* half-Heusler MnPtSn (space group F-43m): r2SCAN modulus of rigidity (G) 30.6 GPa, Young's modulus (Y) 84 GPa
* triclinic KMo2(P2O7)2 (space group P-1): r²SCAN+U modulus of rigidity (G) 33 GPa, Young's modulus (Y) 85 GPa
* tetragonal La2SiO2 (space group I4/mmm): r2SCAN modulus of rigidity (G) 30.1 GPa, Young's modulus (Y) 77 GPa
* monoclinic ZrTi5N6 (space group C2/m): r2SCAN modulus of rigidity (G) 181.9 GPa, Young's modulus (Y) 450 GPa
* orthorhombic Mn2CoAl2B2 (space group Cmmm): r2SCAN modulus of rigidity (G) 137 GPa, Young's modulus (Y) 313 GPa
* tetragonal Nb3Tc2 (space group P4/mmm): r²SCAN+rVV10 modulus of rigidity (G) 106.1 GPa, Young's modulus (Y) 277 GPa
* La3Ga3Al2SnO14 (space group P321): r2SCAN modulus of rigidity (G) 50 GPa, Young's modulus (Y) 135 GPa
* hexagonal Ti2Ni3Si (space group P63/mmc): r2SCAN modulus of rigidity (G) 108 GPa, Young's modulus (Y) 273 GPa
* tetragonal Cd4Te2SeS (space group I-4): r2SCAN modulus of rigidity (G) 15 GPa, Young's modulus (Y) 41 GPa
* Be2(BO3)F (space group R32): r2SCAN modulus of rigidity (G) 56 GPa, Young's modulus (Y) 147 GPa
* triclinic CuZn3InS5 (space group P1): r2SCAN modulus of rigidity (G) 32 GPa, Young's modulus (Y) 84 GPa
* zinc-blende GaAs: r²SCAN+rVV10 modulus of rigidity (G) 48 GPa, Young's modulus (Y) 118 GPa; vs lab value: shear modulus = 47 GPa (polycrystal, 298 K), Young's modulus = 120 GPa (zincblende)
* monoclinic K2CaP2O6 (space group C2/m): r2SCAN modulus of rigidity (G) 40 GPa, Young's modulus (Y) 99 GPa
* tetragonal Al2AsP (space group P-4m2): r2SCAN modulus of rigidity (G) 48 GPa, Young's modulus (Y) 121 GPa
* orthorhombic MnGe2Se4 (space group Pnma): r²SCAN+rVV10 modulus of rigidity (G) 15 GPa, Young's modulus (Y) 40 GPa
* rhombohedral Rb6Na2MnW6O24·12H2O (space group R-3m): r²SCAN+U+rVV10 modulus of rigidity (G) 12 GPa, Young's modulus (Y) 33 GPa
* tetragonal Fe3Ni4Al (space group I4/mmm): r2SCAN modulus of rigidity (G) 84 GPa, Young's modulus (Y) 218 GPa
* monoclinic Na5SiP3 (space group P21/c): r2SCAN modulus of rigidity (G) 19 GPa, Young's modulus (Y) 48 GPa
* monoclinic Ca2ScRuO6 (space group P21/c): r2SCAN modulus of rigidity (G) 91 GPa, Young's modulus (Y) 231 GPa
* orthorhombic PtVO4 (space group Cmmm): r²SCAN+U modulus of rigidity (G) 113 GPa, Young's modulus (Y) 297 GPa
* cubic Au3HfTe4 (space group P-43m): r²SCAN+rVV10 modulus of rigidity (G) 16 GPa, Young's modulus (Y) 42 GPa
* Sc4C3 (space group I-43d): r²SCAN+rVV10 modulus of rigidity (G) 74 GPa, Young's modulus (Y) 185 GPa
* rhombohedral Th2Mn2Co15 (space group R-3m): r2SCAN modulus of rigidity (G) 45 GPa, Young's modulus (Y) 122 GPa
* triclinic Li4Ni3Ti3Nb2O16 (space group P1): r²SCAN+U modulus of rigidity (G) 60 GPa, Young's modulus (Y) 154 GPa
* rhombohedral Sc2SnSb (space group R-3m): r2SCAN modulus of rigidity (G) 20 GPa, Young's modulus (Y) 55 GPa
* NbV3O8 (space group Cm): r2SCAN modulus of rigidity (G) 56 GPa, Young's modulus (Y) 151 GPa
* hexagonal V2SiC (space group P63/mmc): r2SCAN modulus of rigidity (G) 130 GPa, Young's modulus (Y) 326 GPa
* Sb2TeBr (space group R-3m): r²SCAN+rVV10 modulus of rigidity (G) 13 GPa, Young's modulus (Y) 33 GPa
* cubic K2TeCl6: r²SCAN+rVV10 modulus of rigidity (G) 9 GPa, Young's modulus (Y) 24 GPa
* cubic AlTa7N8 (space group Fm-3m): r2SCAN modulus of rigidity (G) 129 GPa, Young's modulus (Y) 343 GPa
* Fe2B2O5 (space group P-1): r²SCAN+U modulus of rigidity (G) 42 GPa, Young's modulus (Y) 115 GPa
* monazite-type CaSeO4 (space group P21/c): r2SCAN modulus of rigidity (G) 34 GPa, Young's modulus (Y) 87 GPa